single Ru adatom on the Co(0001) surface alloy with 25 at.% Zr in the outermost layer | RPBE (remark: the same calculation in r2SCAN+rVV10 missed its lab check on metal adatoms; the added element's arrangement is assumed) | adsorption energy referenced to the isolated gas-phase atom (negative if bound): -4.997 eV
one Ru atom adsorbed on the Ti(0001) slab with an applied equibiaxial tensile strain of 1.5% | DFT (PBEsol) (remark: the same calculation in r2SCAN+rVV10 missed its lab check on metal adatoms) | adsorption energy referenced to the isolated gas-phase atom (negative if bound): -7.955 eV
a single Mo adatom on Cu(111) under 1.5% of biaxial tension | DFT (PBEsol) (remark: the same calculation in r2SCAN+rVV10 missed its lab check on metal adatoms) | adsorption energy referenced to the isolated gas-phase atom (negative if bound): -2.879 eV
isolated Mo adatom on W(211) | r²SCAN+rVV10 (remark: this method missed its lab check on metal adatoms; the program warned about an electronic state; the slab's magnetism may be an artefact) | adsorption energy referenced to the isolated gas-phase atom (negative if bound): -5.563 eV
single Ru adatom on the Ta(110) surface alloy with 25 at.% Sn in the outermost layer | RPBE (remark: the same calculation in r2SCAN+rVV10 missed its lab check on metal adatoms; the added element's arrangement is assumed) | adsorption energy referenced to the isolated gas-phase atom (negative if bound): -5.794 eV
a single W adatom on Ru(0001) with Co in a quarter of its top layer | r²SCAN+rVV10 (remark: this method missed its lab check on metal adatoms; the added element's arrangement is assumed) | adsorption energy referenced to the isolated gas-phase atom (negative if bound): -6.889 eV
a single Co adatom on Mo(110) with Sn in a quarter of its top layer | RPBE (remark: the same calculation in r2SCAN+rVV10 missed its lab check on metal adatoms; the added element's arrangement is assumed) | adsorption energy referenced to the isolated gas-phase atom (negative if bound): -3.442 eV
isolated Mo adatom on Ir(100) | DFT (PBEsol) (remark: the same calculation in r2SCAN+rVV10 missed its lab check on metal adatoms) | adsorption energy referenced to the isolated gas-phase atom (negative if bound): -6.997 eV
a single Pd adatom on Ag(111) | r²SCAN+rVV10 (remark: this method missed its lab check on metal adatoms) | adsorption energy referenced to the isolated gas-phase atom (negative if bound): -3.066 eV
a single Mo adatom on Rh(111) under 1.5% of biaxial tension | RPBE (remark: the same calculation in r2SCAN+rVV10 missed its lab check on metal adatoms) | adsorption energy referenced to the isolated gas-phase atom (negative if bound): -4.481 eV
single Ru adatom on bare CoSi2(111), ending in a Si-Co-Si trilayer | RPBE (remark: the same calculation in r2SCAN+rVV10 missed its lab check on metal adatoms; functionals disagree on its spin) | adsorption energy referenced to the isolated gas-phase atom (negative if bound): -6.158 eV
Ta/TiN(111) (Ti-terminated, clean), single adatom | r²SCAN+rVV10 (remark: this method missed its lab check on metal adatoms; the program warned about an electronic state; the slab's magnetism may be an artefact) | adsorption energy referenced to the isolated gas-phase atom (negative if bound): -6.215 eV
a single Cu adatom on bare cubic TaN(100), distorted | RPBE (remark: the same calculation in r2SCAN+rVV10 missed its lab check on metal adatoms; a soft, vacancy-free slab, unlike the real crystal) | adsorption energy referenced to the isolated gas-phase atom (negative if bound): -1.767 eV
graphene-supported single P adatom | rev-vdW-DF2 (remark: not checked against measurements; functionals disagree on its spin) | adsorption energy referenced to the isolated gas-phase atom (negative if bound): -0.157 eV
isolated Zn adatom on Ni(111) | RPBE (remark: the same calculation in r2SCAN+rVV10 missed its lab check on metal adatoms) | adsorption energy referenced to the isolated gas-phase atom (negative if bound): -1.098 eV
isolated tungsten adatom on the clean (0001) face of alpha-phase Al2O3 | rev-vdW-DF2 (remark: the same calculation in r2SCAN+rVV10 missed its lab check on metal adatoms) | adsorption energy referenced to the isolated gas-phase atom (negative if bound): -2.529 eV